monoclinic ZrO2, ruthenium replacing zirconium (RuZr), with the pure elements as reservoirs by hybrid DFT (HSE06) (remark: a hybrid suits this metal reservoir poorly; not checked against measurements) → defect formation enthalpy with the Fermi energy at midgap 8.87 eV, preferred defect charge q with the electron chemical potential at mid-gap 0.00 e, charge-state +2 formation energy (EF at the VB maximum) 6.43 eV, charge-state +1 formation energy (EF at the VB maximum) 6.95 eV, charge-state 0 formation energy (EF at the VB maximum) 8.87 eV, charge-state -1 formation energy (EF at the VB maximum) 11.62 eV
rutile TiO2, arsenic interstitial (As_i), with the pure elements as reservoirs by r2SCAN with HSE06 band edges (remark: a lower state may be missing; an unsure finite-size correction; not checked against measurements) → defect formation enthalpy with the Fermi energy at midgap -1.06 eV, preferred defect charge q with the electron chemical potential at mid-gap 5 e
α-GeTe (space group R3m), Au on Ge's site, with the pure elements as reservoirs by rev-vdW-DF2 with HSE06 band edges (remark: not checked against measurements) → defect formation enthalpy with the Fermi energy at midgap 0.31 eV, preferred defect charge q with the electron chemical potential at mid-gap -1 e
alpha-GeSe (space group Pnma), B on Ge's site, with the pure elements as reservoirs by rev-vdW-DF2 with HSE06 band edges (remark: not checked against measurements) → defect formation enthalpy with the Fermi energy at midgap 1.62 eV, preferred defect charge q with the electron chemical potential at mid-gap 1 e
zinc-blende GeSi (space group F-43m), hafnium replacing germanium (HfGe), with the pure elements as reservoirs by rev-vdW-DF2 with HSE06 band edges (remark: not checked against measurements) → defect formation enthalpy with the Fermi energy at midgap 2.34 eV, preferred defect charge q with the electron chemical potential at mid-gap 0.00 e
zinc-blende GaSb (space group F-43m), interstitial C, with the pure elements as reservoirs by r2SCAN+rVV10 with HSE06 band edges (remark: an unsure finite-size correction; a lower state may be missing; not converged with the cell's size; not checked against measurements) → defect formation enthalpy with the Fermi energy at midgap 4.52 eV, preferred defect charge q with the electron chemical potential at mid-gap 0.00 e
β-Si3N4, cadmium replacing silicon (CdSi), with the pure elements as reservoirs by r2SCAN with HSE06 band edges (remark: not converged with the cell's size; not checked against measurements) → defect formation enthalpy with the Fermi energy at midgap 5.64 eV, preferred defect charge q with the electron chemical potential at mid-gap -2 e
LiNbO3-type LiTaO3, indium replacing tantalum (InTa), with the pure elements as reservoirs by r2SCAN with HSE06 band edges (remark: not checked against measurements) → defect formation enthalpy with the Fermi energy at midgap 6.44 eV, preferred defect charge q with the electron chemical potential at mid-gap -2 e
monoclinic HfO2 (space group P21/c), tungsten interstitial (W_i), with the pure elements as reservoirs by r2SCAN with HSE06 band edges (remark: a lower state may be missing; an unsure finite-size correction; not checked against measurements) → defect formation enthalpy with the Fermi energy at midgap 5.08 eV, preferred defect charge q with the electron chemical potential at mid-gap 3 e
zinc-blende AlAs (space group F-43m), interstitial Si, with the pure elements as reservoirs by rev-vdW-DF2 with HSE06 band edges (remark: a lower state may be missing; not checked against measurements) → defect formation enthalpy with the Fermi energy at midgap 3.45 eV, preferred defect charge q with the electron chemical potential at mid-gap 2 e
Ge, manganese interstitial (Mn_i), with the pure elements as reservoirs by r2SCAN with HSE06 band edges (remark: an unsure finite-size correction; a lower state may be missing; not checked against measurements) → defect formation enthalpy with the Fermi energy at midgap 2.03 eV, preferred defect charge q with the electron chemical potential at mid-gap 1 e
rutile SnO2 (space group P42/mnm), bismuth replacing tin (BiSn), with the pure elements as reservoirs by r2SCAN with HSE06 band edges (remark: not checked against measurements) → defect formation enthalpy with the Fermi energy at midgap 2.34 eV, preferred defect charge q with the electron chemical potential at mid-gap 1 e